First-principles data

With PET-OMat-S (machine-learned potential), we obtain for MoNbTa₂P₄ (Pm, monoclinic) a softest optical mode frequency at q = 0 (negative if unstable) of 108.2 cm^-1. With rVV10, we obtain for Mo₃WO₁₂ (Pm, monoclinic) an atomic volume of 12.9 A^3/atom.